Simulation summary

r²SCAN run on Au₃KSi₂ (space group C2/m, no. 12) finished: calculated band gap = 0.00 eV